the gas-phase reaction Si(iBu)Cl3 → SiCl3 + iBu was studied in ωB97M(2)//PBE0-D3(BJ), where its bond dissociation enthalpy at 298 K equals 389.2 kJ/mol.